First-principles data

Zr6MnTe2 in P-62m, +3% biaxial strain in the (10-10) plane, other dimensions held; PET-OMat-S (machine-learned potential); strain energy: 25.29 meV atom⁻¹; average of the two in-plane principal stresses (tension taken as positive): 5.842 GPa
L11 NiCu, biaxially strained by +2% in the (0001) plane; EAM (force field); strain energy: 8.492 meV atom⁻¹; average of the two in-plane principal stresses (tension taken as positive): 5.643 GPa